Relaxed structures from a DFT study of vanadium (V, which isn't a vacancy) on Al's site in GaAlSb2 (P-4m2)

They can include metastable forms and reference structures, such as a clean host or a free molecule. Learned potentials proposed many of the starting structures, and made any amorphous part.

A periodic cell (Al11Ga12Sb24V, charge +2), relaxed in r2SCAN+rVV10:
48
Lattice="-4.3383 -8.6766 -6.1288 4.3383 -8.6766 6.1288 -8.6766 4.3383 6.1288" pbc="T T T"
Al -6.524 -6.509 -3.03
V -2.183 -6.484 -3.015
Sb -2.181 -8.645 -1.563
Sb -2.166 -13.015 -1.509
Sb -6.519 -8.689 -1.533
Sb -6.521 -4.318 -1.524
Sb -2.164 -4.327 -1.545
Ga -4.384 -8.671 0.021
Ga -8.694 -4.385 -0.018
Ga -4.369 -4.352 0.006
Sb -4.321 -10.85 1.51
Sb -0.006 -10.828 1.527
Sb -8.664 -6.526 1.518
Sb -4.326 -6.51 1.528
Sb -0.008 -6.504 1.54
Sb -4.369 -2.172 1.507
Sb -0.025 -2.165 1.534
Sb 0.064 -15.184 1.58
Sb -8.791 -2.181 1.574
Al -6.498 -10.837 3.044
Al -10.838 -6.53 3.024
Al -2.172 -10.831 3.066
Al -6.502 -6.515 3.061
Al -2.176 -6.511 3.083
Al -6.526 -2.187 3.084
Al -2.204 -2.183 3.067
Sb -6.507 -13.002 4.586
Sb -6.503 -8.687 4.597
Sb -2.173 -8.688 4.619
Sb 2.157 -8.661 4.627
Sb -6.499 -4.358 4.601
Sb -2.164 -4.342 4.599
Sb -6.496 0.002 4.589
Ga -0.011 -8.676 6.139
Ga -8.656 -8.632 6.12
Ga -4.349 -8.638 6.117
Ga -8.648 -4.317 6.129
Ga -4.324 -4.336 6.117
Ga -0.002 -4.332 6.123
Ga -8.635 -0.008 6.136
Ga -4.341 -0.025 6.127
Ga -8.66 4.303 6.104
Sb 0.025 -6.5 7.635
Sb -4.307 -6.497 7.651
Sb -4.334 -2.184 7.651
Al -6.486 -6.462 9.152
Al -2.137 -6.506 9.19
Al -6.495 -2.162 9.182

A periodic cell (Al11Ga12Sb24V, charge +2, atomic moments summing to 1.9 μB), relaxed in r2SCAN+rVV10:
48
Lattice="-4.3383 -8.6766 -6.1288 4.3383 -8.6766 6.1288 -8.6766 4.3383 6.1288" pbc="T T T"
Al -6.526 -6.506 -3.074
V -2.168 -6.492 -3.051
Sb -2.166 -13.017 -1.508
Sb -6.508 -8.678 -1.506
Sb -2.17 -8.694 -1.517
Sb -6.511 -4.34 -1.509
Sb -2.169 -4.307 -1.508
Ga -4.337 -8.686 -0.006
Ga -8.673 -4.342 -0.013
Ga -4.34 -4.331 -0.011
Sb -0.01 -15.186 1.548
Sb -4.346 -10.85 1.541
Sb -0.001 -10.843 1.544
Sb -8.681 -6.518 1.526
Sb -4.342 -6.507 1.527
Sb 0.006 -6.509 1.524
Sb -8.675 -2.17 1.522
Sb -4.338 -2.171 1.535
Sb 0.008 -2.167 1.535
Al -6.512 -6.509 3.044
Al -2.164 -6.505 3.036
Al -6.507 -2.172 3.046
Al -2.163 -2.161 3.045
Al -6.515 -10.847 3.055
Al -2.172 -10.844 3.056
Al -10.841 -6.516 3.059
Al 2.165 -6.503 3.061
Sb -6.512 -13.016 4.621
Sb -6.512 -8.672 4.617
Sb -2.16 -8.668 4.617
Sb 2.171 -8.667 4.621
Sb -6.506 -4.34 4.616
Sb -2.164 -4.335 4.613
Sb -6.512 -0.007 4.611
Ga -8.675 -8.676 6.121
Ga -4.331 -8.676 6.107
Ga 0.008 -8.677 6.121
Ga -8.678 -4.35 6.112
Ga -4.331 -4.337 6.11
Ga 0.004 -4.338 6.116
Ga -8.673 0.011 6.116
Ga -4.343 -0.004 6.107
Sb -4.343 -6.506 7.655
Sb -0.017 -6.512 7.662
Sb -4.346 -2.171 7.666
Al -6.504 -6.488 9.188
Al -2.18 -6.503 9.184
Ga -4.339 -4.331 12.246

A periodic cell (Al11Ga12Sb24V, atomic moments summing to 1.9 μB), relaxed in r2SCAN+rVV10:
48
Lattice="-4.3383 -8.6766 -6.1288 4.3383 -8.6766 6.1288 -8.6766 4.3383 6.1288" pbc="T T T"
Al -6.508 -6.505 -3.067
V -2.162 -6.499 -3.026
Sb -2.168 -13.022 -1.524
Sb -6.51 -8.671 -1.528
Sb -2.178 -8.699 -1.515
Sb -6.511 -4.333 -1.528
Sb -2.173 -4.308 -1.509
Ga -4.348 -8.688 0.015
Ga -0.002 -8.689 0
Ga -8.677 -4.344 -0.004
Ga -4.346 -4.323 0.009
Ga 0.004 -4.324 0.004
Sb 0.016 -15.187 1.539
Sb -4.343 -10.855 1.53
Sb 0 -10.855 1.525
Sb -8.674 -6.512 1.515
Sb -4.338 -6.504 1.519
Sb -0.002 -6.507 1.516
Sb -8.693 -2.168 1.519
Sb -4.342 -2.161 1.533
Sb -0.001 -2.157 1.527
Al -6.514 -10.846 3.069
Al -2.169 -10.842 3.067
Al -10.841 -6.517 3.056
Al -6.507 -6.504 3.063
Al -2.168 -6.499 3.06
Al 2.164 -6.507 3.056
Al -6.519 -2.171 3.064
Al -2.169 -2.164 3.071
Sb -6.511 -13.017 4.601
Sb -6.507 -8.674 4.597
Sb -2.164 -8.67 4.595
Sb 2.166 -8.67 4.606
Sb -6.507 -4.339 4.603
Sb -2.168 -4.335 4.599
Sb -6.511 0.002 4.598
Ga -8.673 -8.68 6.127
Ga -4.332 -8.674 6.117
Ga -0.001 -8.681 6.131
Ga 4.337 -8.674 6.125
Ga -4.336 -4.339 6.128
Ga 0 -4.338 6.128
Ga -4.342 -0.004 6.122
Sb -4.33 -6.509 7.645
Sb 0.002 -6.51 7.644
Sb -4.34 -2.171 7.648
Al -6.502 -6.495 9.183
Al -2.164 -6.508 9.192

A periodic cell (Al11Ga12Sb24V, charge -2, atomic moments summing to 2.9 μB), relaxed in r2SCAN+rVV10:
48
Lattice="-4.3383 -8.6766 -6.1288 4.3383 -8.6766 6.1288 -8.6766 4.3383 6.1288" pbc="T T T"
Al -6.512 -6.513 -3.103
Al -2.161 -10.769 -3.029
Sb -2.21 -12.987 -1.57
Sb -6.481 -8.652 -1.505
Sb -2.155 -8.611 -1.496
Sb -6.471 -4.365 -1.53
Sb -2.166 -4.42 -1.534
Ga -0.056 -13.04 -0.023
Ga -8.674 -8.654 -0.002
Ga -4.293 -8.714 0.034
Ga -0.029 -8.714 0.032
Ga -8.627 -4.311 0.005
Ga -4.289 -4.302 0.011
Ga -0.046 -4.276 0.006
Sb -0.04 -15.17 1.496
Sb 0.008 -10.896 1.53
Sb -8.668 -6.492 1.535
Sb -4.337 -6.5 1.519
Sb 0.024 -6.486 1.49
Sb -8.643 -2.165 1.525
Sb 0.021 -2.12 1.54
Sb -4.36 -10.886 1.563
Sb -4.314 -2.134 1.551
Al -2.144 -6.489 3.031
V -10.86 -2.198 2.99
Al -6.522 -10.868 3.099
Al -2.16 -10.875 3.068
Al 2.155 -10.921 3.096
Al -6.491 -6.508 3.081
Al 2.155 -6.501 3.058
Al -6.5 -2.15 3.056
Al -2.144 -2.134 3.083
Sb -6.509 -13.034 4.632
Sb -6.516 -8.681 4.615
Sb -2.148 -8.663 4.554
Sb 2.164 -8.694 4.564
Sb -6.529 -4.325 4.609
Sb -2.182 -4.332 4.597
Sb -6.527 0.008 4.618
Ga -4.301 -8.721 6.109
Ga 0.006 -8.676 6.117
Ga 4.303 -8.645 6.128
Ga -4.359 -4.349 6.136
Ga -0.016 -4.346 6.13
Sb -4.365 -6.536 7.64
Sb -0.038 -6.516 7.651
Sb -4.337 -2.164 7.65
Al -2.204 -6.509 9.198

A periodic cell (Al11Ga12Sb24V, charge -4), relaxed in r2SCAN+rVV10:
48
Lattice="-4.3383 -8.6766 -6.1288 4.3383 -8.6766 6.1288 -8.6766 4.3383 6.1288" pbc="T T T"
V -2.348 -6.512 -3.266
Al -2.152 -10.734 -2.98
Al -6.551 -6.526 -3.022
Sb -2.057 -8.437 -1.656
Sb -2.132 -4.556 -1.691
Sb -2.157 -12.971 -1.544
Sb -6.435 -8.672 -1.454
Sb -6.46 -4.363 -1.491
Ga -4.302 -13.027 0.038
Ga -8.65 -8.66 0.025
Ga -4.138 -8.692 0.004
Ga -0.039 -8.701 0.025
Ga -4.183 -4.324 -0.019
Ga -0.089 -4.265 -0.014
Ga -8.602 -4.294 0.088
Sb -0.169 -15.206 1.449
Sb -0.011 -10.893 1.544
Sb -4.327 -6.492 1.527
Sb 0.058 -6.473 1.48
Sb -4.307 -2.146 1.548
Sb -4.355 -10.872 1.561
Sb -8.661 -6.516 1.577
Sb 0.044 -2.117 1.561
Sb -8.746 -2.18 1.682
Al -2.115 -6.489 3.022
Al -6.503 -10.863 3.113
Al -2.173 -10.896 3.087
Al 2.138 -10.942 3.11
Al -6.464 -6.502 3.1
Al 2.156 -6.495 3.096
Al -6.484 -2.144 3.071
Al -2.133 -2.116 3.09
Sb -6.47 -13.032 4.644
Sb -6.464 -8.675 4.631
Sb -2.132 -8.665 4.552
Sb 2.182 -8.717 4.562
Sb -6.494 -4.322 4.633
Sb -2.129 -4.329 4.6
Sb -6.515 -0.002 4.648
Ga -8.662 -8.677 6.135
Ga 0.025 -8.687 6.127
Ga -4.313 -4.36 6.144
Ga -8.675 4.314 6.12
Ga -4.253 -8.764 6.181
Sb -4.372 -6.53 7.663
Sb -0.043 -6.534 7.669
Sb -4.329 -2.175 7.675
Al -2.209 -6.516 9.224

A periodic cell (Al11Ga12Sb24V, charge -4, atomic moments summing to 3 μB), relaxed in r2SCAN+rVV10:
48
Lattice="-4.3383 -8.6766 -6.1288 4.3383 -8.6766 6.1288 -8.6766 4.3383 6.1288" pbc="T T T"
Al -6.472 -6.523 -3.126
V -2.197 -6.486 -3.071
Al -2.185 -10.772 -3.019
Sb -2.238 -13.005 -1.596
Sb -6.444 -4.374 -1.559
Sb -6.457 -8.65 -1.513
Sb -2.132 -8.618 -1.536
Sb -2.146 -4.359 -1.528
Ga -0.065 -13.093 -0.047
Ga -4.242 -8.719 0.036
Ga -0.021 -8.735 0.027
Ga -8.653 -8.649 0.005
Ga -8.594 -4.304 0.015
Ga -4.272 -4.29 0.009
Ga -0.028 -4.238 0.024
Sb 0.016 -15.195 1.504
Sb -0.009 -10.938 1.505
Sb -4.341 -6.491 1.514
Sb 0.012 -6.482 1.451
Sb -4.373 -10.905 1.571
Sb -8.691 -6.487 1.56
Sb -8.712 -2.183 1.566
Sb -4.347 -2.134 1.576
Sb 0.006 -2.081 1.556
Al -2.151 -10.885 3.047
Al -2.13 -6.489 3.009
Al 2.138 -6.499 3.023
Al -6.519 -10.876 3.119
Al 2.113 -10.897 3.091
Al -6.493 -6.514 3.079
Al -6.536 -2.15 3.056
Al -2.156 -2.131 3.083
Sb -2.121 -8.668 4.514
Sb 2.123 -8.676 4.514
Sb -6.495 -8.682 4.623
Sb -6.522 -4.327 4.601
Sb -2.181 -4.336 4.585
Sb -6.523 0.014 4.61
Sb -6.511 -13.039 4.656
Ga -4.25 -8.732 6.14
Ga 0.017 -8.673 6.128
Ga 4.267 -8.628 6.104
Ga -4.351 -4.358 6.149
Ga -0.018 -4.368 6.145
Sb -4.392 -6.531 7.673
Sb -0.047 -6.52 7.683
Sb -4.337 -2.171 7.665
Al -2.214 -6.491 9.209

A periodic cell (Al11Ga12Sb24V, charge -3, atomic moments summing to 3.3 μB), relaxed in r2SCAN+rVV10:
48
Lattice="-4.3383 -8.6766 -6.1288 4.3383 -8.6766 6.1288 -8.6766 4.3383 6.1288" pbc="T T T"
Al -6.457 -6.523 -3.126
Al -2.177 -10.777 -3.012
Sb -2.219 -13.007 -1.579
Sb -6.443 -4.378 -1.55
Sb -6.481 -8.648 -1.501
Sb -2.162 -8.626 -1.514
Sb -2.148 -4.365 -1.521
Ga -0.063 -13.092 -0.023
Ga -4.286 -8.725 0.032
Ga -0.042 -8.729 0.025
Ga -8.676 -8.646 0.003
Ga -8.607 -4.305 -0.005
Ga -4.272 -4.294 0.012
Ga -0.038 -4.241 0.027
Sb 0.05 -15.204 1.513
Sb 0.007 -10.927 1.51
Sb -8.685 -6.483 1.545
Sb -4.337 -6.502 1.511
Sb 0.022 -6.481 1.453
Sb -8.681 -2.174 1.53
Sb -4.362 -10.901 1.565
Sb -4.33 -2.126 1.565
Sb 0.02 -2.085 1.555
Al -2.132 -6.49 3.014
Al 2.141 -6.499 3.036
Al -6.517 -10.874 3.113
Al -2.147 -10.884 3.056
Al 2.128 -10.9 3.1
Al -6.495 -6.512 3.076
V -10.831 -2.158 3.061
Al -6.529 -2.14 3.051
Al -2.149 -2.128 3.085
Sb -2.145 -8.664 4.535
Sb 2.122 -8.678 4.537
Sb -6.515 -13.041 4.647
Sb -6.512 -8.679 4.622
Sb -6.537 -4.322 4.6
Sb -2.181 -4.334 4.592
Sb -6.532 0.015 4.619
Ga -4.291 -8.725 6.124
Ga -0.007 -8.672 6.119
Ga 4.266 -8.629 6.108
Ga -4.364 -4.355 6.134
Ga -0.014 -4.365 6.135
Sb -4.38 -6.534 7.655
Sb -0.026 -6.524 7.668
Sb -4.332 -2.167 7.653
Al -2.203 -6.5 9.2

A periodic cell (Al11Ga12Sb24V, charge -1, atomic moments summing to 2.4 μB), relaxed in r2SCAN+rVV10:
48
Lattice="-4.3383 -8.6766 -6.1288 4.3383 -8.6766 6.1288 -8.6766 4.3383 6.1288" pbc="T T T"
Al -6.594 -6.51 -3.066
Sb -2.155 -8.609 -1.551
Sb -2.182 -13.006 -1.54
Sb -6.502 -8.67 -1.518
Sb -2.16 -4.401 -1.547
Sb -6.5 -4.344 -1.527
Ga -0.029 -13.023 0.009
Ga -8.674 -8.673 0.005
Ga -4.303 -8.684 -0.008
Ga -0.025 -8.693 -0.005
Ga -8.648 -4.324 0.019
Ga -4.304 -4.326 -0.011
Ga -0.025 -4.311 -0.004
Sb -0.126 -15.183 1.528
Sb -4.351 -10.85 1.527
Sb -0.006 -10.857 1.528
Sb -8.662 -6.508 1.532
Sb -4.338 -6.506 1.517
Sb 0.006 -6.503 1.506
Sb -4.284 -2.161 1.521
Sb 0.036 -2.15 1.528
Sb -8.568 -2.173 1.552
V -10.862 -2.163 2.928
Al -2.16 -6.499 3.048
Al -2.177 -10.855 3.065
Al 2.147 -10.882 3.092
Al -6.513 -10.849 3.081
Al -10.826 -6.468 3.091
Al -6.493 -6.513 3.081
Al 2.156 -6.506 3.062
Al -6.425 -2.165 3.071
Al -2.129 -2.154 3.068
Sb -6.509 -13.01 4.632
Sb -6.507 -8.684 4.627
Sb -2.165 -8.67 4.582
Sb 2.158 -8.681 4.59
Sb -6.506 -4.337 4.611
Sb -2.171 -4.334 4.596
Sb -6.51 0 4.613
Ga -4.311 -8.702 6.144
Ga -0.004 -8.676 6.128
Ga 4.311 -8.661 6.137
Ga -4.339 -4.349 6.137
Ga -0.007 -4.337 6.128
Sb -0.069 -6.508 7.648
Sb -4.366 -6.518 7.659
Sb -4.342 -2.173 7.655
Al -2.212 -6.501 9.216

A periodic cell (Al11Ga12Sb24V, charge +1, atomic moments summing to 1.3 μB), relaxed in r2SCAN+rVV10:
48
Lattice="-4.3383 -8.6766 -6.1288 4.3383 -8.6766 6.1288 -8.6766 4.3383 6.1288" pbc="T T T"
Al -6.519 -6.506 -3.072
Sb -2.158 -13.016 -1.52
Sb -6.505 -8.678 -1.52
Sb -2.169 -8.68 -1.529
Sb -6.506 -4.334 -1.523
Sb -2.166 -4.318 -1.521
Ga -4.328 -13.009 -0.01
Ga -4.337 -8.682 0
Ga -8.668 -4.346 -0.012
Ga -4.337 -4.328 -0.007
Sb 0.001 -15.187 1.542
Sb -4.341 -10.847 1.531
Sb 0.009 -10.842 1.528
Sb -8.677 -6.515 1.519
Sb -4.337 -6.503 1.518
Sb 0.012 -6.506 1.517
Sb -8.672 -2.17 1.519
Sb -4.335 -2.167 1.524
Sb 0.015 -2.165 1.523
Al -2.16 -6.501 3.041
Al -2.158 -2.161 3.047
Al -6.509 -10.847 3.06
Al -2.163 -10.843 3.053
Al -10.837 -6.51 3.061
Al -6.507 -6.506 3.051
V -10.837 -2.154 3.068
Al -6.502 -2.171 3.053
Sb -6.506 -13.02 4.607
Sb -6.506 -8.673 4.605
Sb -2.156 -8.67 4.6
Sb 2.176 -8.667 4.607
Sb -6.503 -4.339 4.606
Sb -2.157 -4.333 4.6
Sb -6.507 -0.003 4.604
Ga -8.669 -8.674 6.125
Ga -4.325 -8.673 6.109
Ga 0.01 -8.678 6.121
Ga -8.677 -4.341 6.116
Ga -4.327 -4.339 6.112
Ga -8.672 0.011 6.118
Ga -4.338 -0.004 6.113
Sb -4.336 -6.507 7.646
Sb -0.005 -6.509 7.646
Sb -4.337 -2.174 7.653
Al -6.499 -6.493 9.188
Al -2.17 -6.507 9.183
Al -6.504 -2.163 9.188
Ga -4.334 -4.335 12.245

A periodic cell (Al11Ga12Sb24V, charge +1, atomic moments summing to 2.5 μB), relaxed in r2SCAN+rVV10:
48
Lattice="-4.3383 -8.6766 -6.1288 4.3383 -8.6766 6.1288 -8.6766 4.3383 6.1288" pbc="T T T"
Al -6.512 -6.505 -3.075
V -2.165 -6.496 -3.021
Sb -2.165 -13.021 -1.514
Sb -6.508 -8.672 -1.518
Sb -2.175 -8.711 -1.513
Sb -6.511 -4.338 -1.519
Sb -2.173 -4.293 -1.505
Ga -4.342 -8.689 0.005
Ga -8.675 -4.34 -0.008
Ga -4.344 -4.325 0
Sb 0.011 -15.185 1.546
Sb -4.345 -10.856 1.536
Sb -0.004 -10.851 1.535
Sb -8.675 -6.514 1.52
Sb -4.34 -6.506 1.524
Sb 0.001 -6.507 1.518
Sb -8.69 -2.169 1.524
Sb -4.342 -2.163 1.537
Sb 0 -2.158 1.53
Al -10.842 -6.524 3.049
Al -2.166 -6.503 3.049
Al -6.516 -10.847 3.06
Al -2.172 -10.843 3.063
Al -6.509 -6.506 3.056
Al -6.518 -2.171 3.054
Al -2.167 -2.163 3.06
Sb -6.51 -13.016 4.61
Sb -6.508 -8.675 4.607
Sb -2.163 -8.669 4.606
Sb 2.17 -8.666 4.614
Sb -6.506 -4.339 4.61
Sb -2.168 -4.336 4.605
Sb -6.511 -0.001 4.605
Ga -8.676 -13.006 6.121
Ga -8.671 -8.681 6.125
Ga -4.332 -8.678 6.114
Ga 0.003 -8.68 6.123
Ga -8.679 -4.352 6.119
Ga -4.333 -4.34 6.119
Ga 0 -4.34 6.118
Ga -8.673 0.015 6.123
Ga -4.341 -0.003 6.114
Sb -4.334 -6.508 7.651
Sb -0.005 -6.51 7.653
Sb -4.343 -2.171 7.653
Al -6.503 -6.486 9.178
Al -2.169 -6.506 9.188
Al -6.512 -2.166 9.181

A periodic cell (Al23Ga24Sb48V, atomic moments summing to 1.9 μB), relaxed in r2SCAN+rVV10:
96
Lattice="8.6766 0 -12.2576 4.3383 13.0149 -6.1288 8.6766 4.3383 12.2576" pbc="T T T"
Al 10.846 10.848 -15.322
Sb 10.846 8.678 -13.783
Sb 10.849 13.017 -13.781
Sb 15.186 13.014 -13.774
Ga 8.679 8.674 -12.258
Ga 13.014 8.676 -12.257
Ga 8.679 13.013 -12.259
Ga 13.014 13.008 -12.249
Sb 8.68 2.169 -10.739
Sb 8.678 6.505 -10.734
Sb 13.015 6.505 -10.736
Sb 8.676 10.844 -10.737
Sb 13.013 10.84 -10.727
Sb 17.354 15.184 -10.735
V 10.848 2.171 -9.19
Al 6.508 6.509 -9.195
Al 10.847 6.512 -9.191
Al 10.842 10.842 -9.193
Al 15.184 10.845 -9.19
Sb 6.509 4.339 -7.655
Sb 6.507 8.678 -7.655
Sb 15.187 8.675 -7.652
Sb 6.509 13.015 -7.656
Sb 10.852 13.012 -7.658
Sb 15.185 13.017 -7.654
Sb 10.847 4.344 -7.646
Sb 10.846 8.678 -7.646
Ga 4.342 4.336 -6.131
Ga 8.674 4.343 -6.123
Ga 13.02 4.343 -6.123
Ga 4.342 8.676 -6.129
Ga 8.675 8.678 -6.129
Ga 13.019 8.677 -6.128
Ga 8.683 13.01 -6.136
Ga 13.018 13.016 -6.13
Ga 17.355 13.013 -6.13
Sb 4.339 2.168 -4.608
Sb 8.675 2.169 -4.606
Sb 4.337 6.505 -4.608
Sb 8.68 6.513 -4.603
Sb 13.016 6.512 -4.602
Sb 4.339 10.844 -4.605
Sb 8.678 10.845 -4.604
Sb 13.014 10.847 -4.608
Sb 17.349 10.845 -4.608
Sb 13.018 15.183 -4.604
Sb 17.353 15.18 -4.606
Al 2.17 2.17 -3.065
Al 6.506 2.171 -3.065
Al 10.846 2.17 -3.066
Al 6.506 6.512 -3.069
Al 10.847 6.509 -3.06
Al 15.186 6.508 -3.062
Al 6.508 10.844 -3.061
Al 10.847 10.847 -3.064
Al 15.182 10.849 -3.065
Al 19.52 10.849 -3.069
Al 15.186 15.186 -3.062
Sb 2.172 4.342 -1.528
Sb 6.515 4.344 -1.529
Sb 10.849 4.338 -1.524
Sb 15.183 4.337 -1.524
Sb 6.508 8.674 -1.521
Sb 10.848 8.678 -1.522
Sb 15.183 8.679 -1.525
Sb 10.845 13.016 -1.524
Sb 15.185 13.016 -1.522
Ga 4.346 4.34 -0.009
Ga 8.68 4.336 0
Ga 13.017 4.336 0.002
Ga 8.679 8.673 0.001
Ga 13.017 8.675 0.003
Ga 17.355 8.678 -0.006
Ga 8.68 13.007 0.008
Ga 13.014 13.012 -0.002
Sb 4.337 2.168 1.515
Sb 8.676 6.504 1.524
Sb 13.011 6.505 1.524
Sb 8.679 10.838 1.529
Sb 13.014 10.846 1.523
Sb 13.012 15.18 1.522
Al 6.506 2.171 3.061
Al 6.506 6.507 3.063
Al 10.844 6.508 3.067
Al 15.184 6.508 3.06
Al 10.849 10.846 3.068
Al 10.845 15.183 3.064
Al 15.182 15.184 3.061
Sb 6.509 4.34 4.605
Sb 10.845 4.339 4.607
Sb 10.847 8.677 4.607
Sb 10.848 13.016 4.607
Ga 8.676 4.335 6.13
Ga 8.678 8.674 6.131
Ga 13.015 17.349 6.124
Sb 8.676 6.505 7.653

A periodic cell (Al23Ga24Sb48V, charge -1, atomic moments summing to 2.4 μB), relaxed in r2SCAN+rVV10:
96
Lattice="8.6766 0 -12.2576 4.3383 13.0149 -6.1288 8.6766 4.3383 12.2576" pbc="T T T"
Al 10.845 6.499 -15.297
Al 10.866 10.852 -15.315
Sb 10.848 8.681 -13.771
Sb 10.852 13.019 -13.773
Sb 15.194 13.088 -13.822
Ga 8.684 13.015 -12.251
Ga 13.056 13.008 -12.28
Ga 8.679 8.67 -12.241
Ga 13.019 8.666 -12.244
Sb 17.351 15.179 -10.762
Sb 8.523 2.175 -10.744
Sb 8.678 6.499 -10.726
Sb 12.997 6.496 -10.726
Sb 8.674 10.846 -10.722
Sb 13.019 10.844 -10.736
V 10.82 2.167 -9.372
Al 6.51 6.503 -9.183
Al 10.838 6.478 -9.158
Al 10.857 10.841 -9.194
Al 15.189 10.843 -9.194
Al 6.507 10.86 -9.168
Sb 10.852 4.265 -7.696
Sb 10.846 8.674 -7.65
Sb 15.188 8.674 -7.652
Sb 10.857 13.015 -7.663
Sb 15.199 13.019 -7.661
Sb 6.51 4.335 -7.642
Sb 6.505 8.677 -7.644
Sb 6.509 13.028 -7.619
Ga 8.716 4.345 -6.152
Ga 4.343 4.338 -6.12
Ga 12.979 4.351 -6.148
Ga 4.339 8.681 -6.112
Ga 8.681 8.683 -6.121
Ga 13.017 8.679 -6.129
Ga 8.707 13.039 -6.112
Ga 13.029 13.02 -6.142
Ga 17.364 13.013 -6.129
Sb 4.338 2.169 -4.596
Sb 8.682 2.169 -4.625
Sb 4.335 6.507 -4.591
Sb 8.68 6.508 -4.61
Sb 13.016 6.513 -4.607
Sb 17.357 10.848 -4.596
Sb 4.357 10.854 -4.596
Sb 8.68 10.853 -4.602
Sb 13.011 10.855 -4.615
Sb 13.086 15.187 -4.617
Sb 17.382 15.182 -4.605
Al 6.523 2.169 -3.075
Al 10.852 2.168 -3.085
Al 6.519 6.515 -3.064
Al 10.847 6.516 -3.068
Al 15.18 6.515 -3.066
Al 10.848 10.861 -3.063
Al 15.174 10.861 -3.074
Al 10.942 15.187 -3.061
Al 15.227 15.19 -3.057
Al 2.172 2.171 -3.046
Al 6.52 10.879 -3.034
Sb 2.168 4.33 -1.492
Sb 6.517 4.339 -1.535
Sb 10.85 4.337 -1.539
Sb 15.173 4.334 -1.543
Sb 6.504 8.685 -1.525
Sb 10.839 8.685 -1.528
Sb 15.164 8.693 -1.541
Sb 10.85 13.022 -1.513
Sb 15.191 13.019 -1.517
Ga 4.364 4.312 0.017
Ga 8.687 4.342 -0.01
Ga 13.013 4.335 -0.007
Ga 17.321 4.353 0.006
Ga 8.673 8.679 0.002
Ga 13.004 8.681 -0.001
Ga 17.316 8.669 -0.001
Ga 8.646 12.999 -0.021
Ga 13.016 13.014 0.006
Sb 8.651 6.508 1.521
Sb 12.947 6.505 1.512
Sb 8.684 10.843 1.528
Sb 13.019 10.847 1.532
Sb 13.017 15.18 1.538
Sb 4.465 2.168 1.554
Al 6.489 6.5 3.068
Al 10.804 6.508 3.069
Al 15.09 6.509 3.067
Al 10.848 10.839 3.072
Al 10.825 15.18 3.05
Sb 6.505 4.337 4.615
Sb 10.845 4.343 4.618
Sb 10.844 8.673 4.618
Sb 10.854 13.016 4.603
Ga 8.671 4.335 6.14
Ga 8.674 8.676 6.14
Sb 8.683 6.505 7.663

A periodic cell (Al11Ga12Sb24V, net moment 2 μB), relaxed in HSE06:
48
Lattice="-4.3383 -8.6766 -6.1288 4.3383 -8.6766 6.1288 -8.6766 4.3383 6.1288" pbc="T T T"
Al -6.507 -6.507 -3.075
V -2.162 -6.499 -3.026
Sb -2.169 -13.017 -1.534
Sb -6.508 -8.669 -1.532
Sb -2.176 -8.707 -1.511
Sb -6.512 -4.342 -1.536
Sb -2.172 -4.302 -1.502
Ga -0.002 -13.016 -0.002
Ga -4.349 -8.687 0.016
Ga -0.001 -8.688 0.004
Ga -8.678 -4.34 -0.005
Ga -4.351 -4.324 0.011
Ga 0.005 -4.321 0.009
Sb 0.008 -15.188 1.529
Sb -4.343 -10.856 1.535
Sb 0.001 -10.854 1.529
Sb -8.67 -6.509 1.519
Sb -4.338 -6.504 1.523
Sb 0.003 -6.506 1.519
Sb -8.678 -2.168 1.519
Sb -4.337 -2.162 1.538
Sb 0.002 -2.155 1.533
Al -6.515 -10.847 3.069
Al -2.169 -10.843 3.069
Al -10.839 -6.512 3.055
Al -6.506 -6.505 3.065
Al -2.165 -6.499 3.057
Al 2.166 -6.507 3.06
Al -6.513 -2.168 3.062
Al -2.165 -2.164 3.072
Sb -6.512 -13.016 4.597
Sb -6.51 -8.676 4.596
Sb -2.163 -8.668 4.589
Sb 2.164 -8.675 4.596
Sb -6.509 -4.337 4.597
Sb -2.169 -4.337 4.596
Sb -6.513 -0.001 4.596
Ga -4.332 -8.677 6.117
Ga -0.002 -8.678 6.132
Ga 4.333 -8.677 6.123
Ga -4.34 -4.338 6.127
Ga 0 -4.338 6.128
Ga -4.342 -0.002 6.124
Sb -4.333 -6.512 7.647
Sb -0.005 -6.507 7.652
Sb -4.342 -2.169 7.65
Al -6.502 -6.501 9.183
Al -2.17 -6.508 9.195

A periodic cell (Al11Ga12Sb24V, charge -1, net moment 3 μB), relaxed in HSE06:
48
Lattice="-4.3383 -8.6766 -6.1288 4.3383 -8.6766 6.1288 -8.6766 4.3383 6.1288" pbc="T T T"
Al -6.597 -6.514 -3.07
Al -2.152 -10.81 -3.036
Sb -2.185 -13.006 -1.551
Sb -6.5 -8.67 -1.517
Sb -2.156 -8.633 -1.543
Sb -6.499 -4.35 -1.537
Sb -2.156 -4.379 -1.54
Ga -0.041 -13.027 0.004
Ga -8.675 -8.67 0.01
Ga -4.301 -8.686 -0.007
Ga -0.026 -8.694 -0.002
Ga -8.641 -4.32 0.02
Ga -4.303 -4.324 -0.014
Ga -0.025 -4.311 0
Sb -0.154 -15.187 1.51
Sb -0.004 -10.858 1.527
Sb -4.353 -10.85 1.536
Sb -8.66 -6.505 1.541
Sb -4.339 -6.503 1.518
Sb 0.011 -6.503 1.51
Sb -8.544 -2.169 1.546
Sb -4.275 -2.166 1.53
Sb 0.039 -2.147 1.528
V -10.868 -2.164 2.919
Al -2.158 -6.497 3.044
Al -6.513 -10.85 3.088
Al -2.173 -10.853 3.065
Al 2.144 -10.88 3.094
Al -6.49 -6.514 3.084
Al 2.16 -6.506 3.062
Al -6.418 -2.164 3.074
Al -2.121 -2.154 3.071
Sb -6.507 -13.011 4.633
Sb -6.512 -8.684 4.628
Sb -2.162 -8.664 4.576
Sb 2.151 -8.683 4.577
Sb -6.505 -4.336 4.608
Sb -2.175 -4.336 4.594
Sb -6.51 0.001 4.613
Ga -4.308 -8.701 6.141
Ga -0.005 -8.678 6.129
Ga 4.301 -8.661 6.128
Ga -4.342 -4.35 6.141
Ga -0.008 -4.335 6.129
Sb -4.366 -6.521 7.665
Sb -0.075 -6.506 7.651
Sb -4.338 -2.17 7.66
Al -2.213 -6.501 9.219
